{"formula": "CdI2-type magnesium dibromide", "xc": "r2SCAN+rVV10", "volume per atom [Å3/atom]": 26.4}
{"formula": "BiSnNb2S4", "sg": "P2_1/c, no. 14", "case": "(100) surface", "xc": "r2SCAN+rVV10", "remark": "perhaps lowered by a distortion", "specific surface energy [J m⁻²]": 0.22}